Calculated properties

crystal & space group & system & method & result \\
\hline
CoRh$_2$Mo & #139 & neutral V$_{\mathrm{Mo}}$, 32-atom simulation cell & DFT-r2SCAN & DOS within ~0.4 eV of E$_F$ 0.806 states/eV per atom; spin polarisation of the electronic states near the Fermi level -15.72 %; net μ$_{spin}$ per cell 16.21 μB; largest on-site spin moment 1.975 μB \\
Ni$_4$Pd(110) surface & #87 & thickness t = 12.0 Å & HSE03 & net spin moment 0.78 μ_B/atom \\
CaSrNI & #166 & - & PET-OMat-S+D3(BJ) (machine-learned potential) & lowest optical-branch frequency at the BZ center (negative for an imaginary mode) 48.50 cm-1 \\
Nb$_3$CN$_2$(010) surface & #4 & thickness t = 15.6 Å & DFT-PBEsol & DOS within ~0.2 eV of E$_F$ 0.364 states/eV per atom \\